Calculated properties

The (Sr<sub>Hf</sub>–V<sub>O</sub>) defect complex in m-HfO<sub>2</sub> (O site surrounded by 3 Hf atoms averaging 2.08 Å away, m<sub>tot</sub>(q = 0) = 0 μB, m<sub>tot</sub>(q = -1) = 1 μB) was studied in DFT-HSE06 (remark: such values missed their lab check), where its E(q = 0, R<sub>eq</sub> of q = -1) − E(q = 0, R<sub>eq</sub> of q = 0) equals 1.32 eV, its S<sub>HR</sub> in charge state 0, from the geometry of charge state -1 equals 43, its ħω_eff, charge state q = 0, along the 0/-1 configuration coordinate equals 26 meV, its E(q = -1, R<sub>eq</sub> of q = 0) − E(q = -1, R<sub>eq</sub> of q = -1) equals 1.35 eV, its S<sub>HR</sub> in charge state -1, from the geometry of charge state 0 equals 41 and its ħω_eff, charge state q = -1, along the 0/-1 configuration coordinate equals 28 meV. Within DD-r2SCAN, the (B<sub>Si</sub>–P<sub>Si</sub>) defect complex in low quartz (SiO<sub>2</sub>) (total magnetic moment 1 μB for q = -1 and 0 μB for q = -2, metastable configuration at q = -2) (remark: one charge is never the lowest (negative U); the pair isn't bound at some charges; such values missed their lab check) is found to have an E(q = -1, R<sub>eq</sub> of q = -2) − E(q = -1, R<sub>eq</sub> of q = -1) of 2.55 eV and an E(q = -2, R<sub>eq</sub> of q = -1) − E(q = -2, R<sub>eq</sub> of q = -2) of 2.54 eV. N<sub>i</sub> in ordered Hf<sub>0.5</sub>Zr<sub>0.5</sub>O<sub>2</sub> (Pc) (total magnetic moment 1 μB for q = +4 and 0 μB for q = +3, metastable configuration at q = +4) was studied in DFT-HSE06 (remark: one charge is never the lowest (negative U); from an extrapolated curve; such values missed their lab check), where its E(q = +4, R<sub>eq</sub> of q = +3) − E(q = +4, R<sub>eq</sub> of q = +4) equals 1.09 eV and its S<sub>HR</sub> in charge state +4, from the geometry of charge state +3 equals 35.